Calculated properties

HSE06 hybrid DFT gives Li_{Ga} in zincblende GaSb (No. 216) a d_min(Li–Sb), q = -1 of 2.56 Å, a lithium displacement from the lattice site in the -1 charge state of 0.20 Å, a d_min(Li–Sb), q = -2 of 2.53 Å and a lithium displacement from the lattice site in the -2 charge state of 0.19 Å.